formula & space group & system & theory & vacuum work function [eV] \\
\hline
LaRu4P12 & Im-3 & (211) surface, ending in P over LaRu2 & DFT (r2SCAN) & 3.97 \\